Simulation summary

Q: What does r²SCAN+rVV10 give for LaSbS3 (space group Pnma)?
A: The enthalpy of formation is -1.38 eV atom⁻¹.

Q: What does DD-r²SCANH with spin-orbit coupling give for Ruddlesden-Popper Ba2SnO4 (space group I4/mmm)?
A: The theoretical bandgap is 5.63 eV.